Computed values

HISS gives V_O–H complex near the a-HfO2/a-SiO2 interface (1.2 Å into the a-HfO2 from interface 1) (remark: one site in one model; not checked against measurements) a binding energy E_b referenced to an isolated H atom, positive for a bound state, with the defect charge unchanged at +1 of 3.71 eV and a binding energy E_b referenced to an isolated H atom, positive for a bound state, with the defect charge unchanged at 0 of 2.75 eV.
HSE06 predicts that substitutional Hf on an Zn site with added H near the amorphous HfO2/amorphous InGaZn4O7 interface (2.1 Å into the a-InGaZn4O7 from interface 1) (remark: one site in one model; not checked against measurements) has an E_bind of H (isolated-atom reference, positive = stable against loss of the atom), E_F at the amorphous InGaZn4O7 VBM of 5.42 eV, a binding energy of H relative to a free H atom (positive if bound), Fermi level at midgap of amorphous InGaZn4O7 of 4.19 eV and a binding energy with respect to atomic H (positive = exothermic binding) at E_F = E_C of amorphous InGaZn4O7 of 2.95 eV.
HISS predicts that substitutional Mg on an In site with added H near the amorphous Al2O3/amorphous In3GaZn2O8 interface (2.4 Å into the a-In3GaZn2O8 from interface 1) (remark: one site in one model; not checked against measurements) has a binding energy E_b referenced to an isolated H atom, positive for a bound state, with the defect charge unchanged at 0 of 5.28 eV and a binding energy with respect to atomic H (positive = exothermic binding) at E_F = E_C of amorphous In3GaZn2O8 of 3.53 eV.
HISS predicts that a C dangling bond (backed by three Si) with added H near the interface of SiO2 on the polar faces of 4H-SiC (0.9 Å into the 4H-SiC from interface 2, the C face, (000-1), of 4H-SiC against SiO2) (remark: one site in one model; a lower structure may be missing; the same calculation in HSE06 missed its lab check) has a binding energy E_b referenced to an isolated H atom, positive for a bound state, with the defect charge unchanged at 0 of 4.45 eV, an energy gained on binding a free H atom with the Fermi level at the top of the 4H-SiC valence band of 4.45 eV, a binding energy relative to an isolated H atom with the Fermi level at midgap of 4H-SiC (positive = bound) of 4.45 eV and a binding energy with respect to free atomic hydrogen for a Fermi level at the 4H-SiC conduction-band edge (positive means favourable) of 3.08 eV.
HISS predicts that V_O–H complex near the a-Al2O3/a-InGaZn4O7 interface (1.0 Å into the a-InGaZn4O7 from interface 1) (remark: one site in one model; not checked against measurements) has a binding energy E_b referenced to an isolated H atom, positive for a bound state, with the defect charge unchanged at +1 of 3.52 eV and a binding energy with respect to atomic H (positive = exothermic binding) at E_F = E_C of amorphous InGaZn4O7 of 2.39 eV.
HSE06 predicts that an O vacancy with added H near the interface of La-doped HfO2/SiO2 on Si(001) (0.2 Å into the amorphous HfO2 from interface 2, the first interface of SiO2 with HfO2) (remark: one site in one model; includes a wider rearrangement of the stack; not checked against measurements) has a binding energy E_b referenced to an isolated H atom, positive for a bound state, with the defect charge unchanged at +1 of 3.54 eV.
HSE06 predicts that an N vacancy complexed with added hydrogen near the interface of a Si3N4 film with its Si(001) substrate (in the silicon, 0.1 Å away from interface 1) (remark: one site in one model; includes a wider rearrangement of the stack; not checked against measurements) has a binding energy E_b referenced to an isolated H atom, positive for a bound state, with the defect charge unchanged at +1 of 2.94 eV, a binding energy E_b referenced to an isolated H atom, positive for a bound state, with the defect charge unchanged at 0 of 3.43 eV, a hydrogen binding energy referenced to the free atom for a Fermi level at the silicon valence band edge (positive when bound) of 3.08 eV, a binding energy relative to an isolated H atom with the Fermi level at Si midgap (positive = bound) of 3.43 eV and an E_b vs. free H atom (E_F = E_C of Si, positive if bound) of 3.11 eV.
HISS gives Si on Ga's site with added H near the interface of amorphous Al2O3 on amorphous InGa3Zn2O8 (2.0 Å into the amorphous InGa3Zn2O8 from interface 1) (remark: one site in one model; includes a wider rearrangement of the stack; not checked against measurements) a binding energy with respect to atomic H (positive = exothermic binding) at E_F = E_C of amorphous InGa3Zn2O8 of 2.54 eV.